{"formula": "amorphous In-Ga oxide (In:Ga = 2:1)", "case": "In atom (with a share of the trapped electrons; neighbours O at 2.10, 2.21, 2.24, 2.29 and 2.37 Å; nearest metal Ga at 3.10 Å; 2.06 Å from the defect) at an O vacancy (charge 0; the missing O was bonded to 2 In and 1 Ga; nearest metals In at 1.9 Å, In at 2.1 Å, Ga at 2.2 Å, In at 3.6 Å and In at 3.6 Å)", "xc": "HSE06 on r²SCAN geometries", "remark": "such values missed their lab check, which had only other elements; a learned potential made the glass; it may ionize in a larger cell; the sign means little, as η is near 1", "¹¹⁵In NMR quadrupolar coupling parameter C_Q [MHz]": -129, "electric-field-gradient (EFG) asymmetry η": 0.96}
{"formula": "α-gallium nitride", "case": "complex of a N-site vacancy and a Mn atom occupying a Ga lattice site, charge +2, spin 3/2, about Cs symmetry, nucleus: Ga with 4 N at 1.94 to 1.98 Å, 3.27 Å from the atom with the most spin", "xc": "DD-PBE0 on HSE06 geometries", "remark": "may be spin-contaminated", "nuclear quadrupole coupling constant (NQCC) of gallium-69 [MHz]": 7.53, "∫(ρ↑ − ρ↓) dV over the atom's Voronoi cell [electrons]": 0.006}
{"formula": "t-phase HfO₂ (space group P42/nmc) with 6.25 cation% Ca and 12.5 cation% Ta", "case": "fully relaxed, single Hf₂₆Ta₄Ca₂O₆₄ SQS", "xc": "r²SCAN+rVV10", "remark": "the tetragonal cell is distorted, and is tetragonal only on average", "mean Bader net atomic charge on tantalum [e]": 3.02, "mean Bader net atomic charge on hafnium [e]": 2.73, "mean Bader net atomic charge on calcium [e]": 1.60, "mean Bader net atomic charge on oxygen [e]": -1.35}
{"formula": "cubic diamond (carbon)", "case": "complex of N at a substitutional site and N at a substitutional site, charge 0, D3d symmetry, atom: one of the defect's two N, with 3 C as neighbours", "xc": "HSE06 at r²SCAN's lattice", "Einstein wavenumber ν̃_E in the stiffest direction with the remaining atoms held fixed [cm-1]": 1030}
{"formula": "bare bixbyite Y2O3(111)", "case": "ligand transfer O* + PCl3 → O-PCl2* + Cl*, which hands Cl to a top Y atom (originally bonded to 5 O), 1.94 nm² cell", "xc": "r²SCAN+rVV10", "Bader charge of the reacting Y atom at the transition state [e]": 2.20, "Bader charge of the reacting O atom at the transition state [e]": -1.52, "Bader charge of the reacting P atom at the transition state [e]": 1.53, "Bader charge of the reacting Cl atom at the transition state [e]": -0.58}
{"formula": "α-cristobalite SiO2(101) with 4.9 single silanols per nm²", "case": "band of the bend of OH bonded to Si (the higher in wavenumber of 2 such; one mode per cell) at the reacting site after the step O-H* + HfCp2Cl2 → O-Hf(C5H5)2Cl* + HCl, 1.6 nm² cell", "xc": "r²SCAN+rVV10", "remark": "the product may have lower forms", "contrib. of named motion to band [%]": 76}
{"formula": "chd* → cyclo[CH₂CHCHCHCHCH]* + H* on Ru(0001) at an Cl precoverage of 5.9 nm⁻²", "case": "1.02 nm² cell, chd: 1,3-cyclohexadiene", "xc": "rev-vdW-DF2", "remark": "not checked against measurements", "reaction energy with each species adsorbed separately [eV]": -0.37}
{"formula": "HfSSe monolayer on a GaSe monolayer in AbbA CbA stacking, with HfSSe ordered S-Hf-Se from the bottom", "case": "sites labeled bottom to top, uppercase for anions and lowercase for cations, strained to the same lattice parameter", "xc": "rev-vdW-DF2", "remark": "not checked against measurements; sensitive to the choice of valence shells", "stacking energy relative to AbbA BaC [meV per unit cell]": -13.40, "interlayer gap Δz between the interfacial atomic planes [Å]": 3.079}
{"formula": "TiO₂/ZrO₂ superlattice (rutile phase, (101) stacking)", "case": "alternating 1 and 3 cation planes, zero stress, space group Pc, ideal rutile axes", "xc": "PBEsol on r²SCAN+rVV10 geometries", "remark": "not checked against measurements", "mean Born effective charge Z*aa of O [e]": -2.75, "average Born dynamical charge of O along b [e]": -2.82, "mean oxygen Born dynamical charge along c [e]": -3.29}
{"formula": "polar orthorhombic (Pca21) Hf₀.₇₅Zr₀.₂₅O₂ with Al on 6.25% of the cation sites and compensating vacancies on 1.56% of the O sites", "case": "zero stress, single Hf₂₃Zr₇Al₂O₆₃ SQS, homogeneous polarization switching via the tetragonal phase", "xc": "r²SCAN+rVV10", "remark": "not checked against measurements; the tetragonal structure is distorted", "switching barrier Eb [meV per formula unit]": 54.7, "energy difference between the reversed and initial states at fixed dopant positions [meV per formula unit]": 37.4, "half the switched polarization along c [μC cm⁻²]": 43.9}
{"formula": "θ-Al2O3", "sg": "C2/m", "case": "Hf on Al's site next to a vacancy of Al, charge -1, spin 1/2, on the Al site with 4 O at a mean 1.77 Å and the Al site with 6 O at a mean 1.93 Å, about Cs symmetry, nucleus: O with 4 Al at 1.80 to 2.07 Å, 2.62 Å from the atom with the most spin, mean of 2 alike", "xc": "r²SCAN on HSE06 geometries", "remark": "in a test radical the isotropic part was over 25% off the all-electron value", "¹⁷O A_iso [MHz]": -8.53, "¹⁷O dipolar hyperfine coupling T (A∥ = a_iso + 2T) [MHz]": -6.87}
{"formula": "adsorbate-free Sc₂O₃(111) (bixbyite)", "case": "reaction Sc* + TaCl5(g) → [1 Ta in Sc's place, with 2 Cl adsorbed]* + ScCl3(g) at a top Sc atom (originally bonded to 5 O), periodic surface cell, 1.67 nm² in area", "xc": "RPBE//r²SCAN+rVV10", "remark": "not checked against measurements", "energy change of the conversion reaction [eV]": -2.71}
{"formula": "bare SnO₂(110) in the rutile structure", "case": "ordered monolayer of the thiol C7H8S (R-SH → RS* + H*, R = benzyl, H* on a surface anion), areal density 3.11 nm⁻², 2-molecule supercell", "xc": "rev-vdW-DF2", "remark": "not checked against measurements; sensitive to the slab's thickness", "monolayer formation energy per molecule from the uncoated substrate and the vapor (negative values favorable) [eV]": -2.13, "area-normalised energy of reaction between the uncoated substrate and the vapour (negative when exothermic) [eV/nm²]": -6.6}
{"formula": "adsorbate-free Co(0001)", "case": "surface Co atom (bonded to 9 Co, and to O and C of the adsorbate; 0.1 Å above the adsorbate-free surface's top heavy atom) beside the adsorbed product of the step OMe* → O* + CH3* (earlier: OMe is adsorbed alone), surface coverage 1.19 nm⁻²", "xc": "RPBE ΔSCF on r²SCAN+rVV10 geometries", "remark": "the product may have lower forms; about the mean of a spin-split line", "cobalt 2p3/2 core-electron binding energy shift (ΔCEBE) from the same level in the substrate [eV]": -0.04}
{"formula": "gaseous ReH", "case": "name: rhenium monohydride", "xc": "binary-encounter-Bethe (BEB) theory on G0W0 levels//ωB97X-D3(BJ)", "remark": "not checked against measurements", "total EI cross section (50 eV) [Å²]": 7.79, "total EI cross section (70 eV) [Å²]": 7.71, "total EI cross section (100 eV) [Å²]": 7.18, "total EI cross section (200 eV) [Å²]": 5.45, "total EI cross section (500 eV) [Å²]": 3.12, "total EI cross section (1000 eV) [Å²]": 1.87}
{"formula": "reaction Ni(EtCp)2* → Ni(EtCp)* + (EtCp)* on Ni/Si-terminated NiSi(111) precovered with 2.6 H per nm²", "case": "slab area 1.54 × 10⁻¹⁴ cm² per cell", "xc": "RPBE//rev-vdW-DF2", "remark": "DFT didn't follow the whole path", "activation barrier relative to the adsorbed reactant [eV]": 1.67}